{"formula": "PbNbO₃", "sg": "Pm3̄m", "case": "In substituting for Pb (In(Pb)), x_In = 25%", "xc": "rSCAN", "average DOS within approximately ±0.4 eV of the Fermi level [states/eV per atom]": 0.280}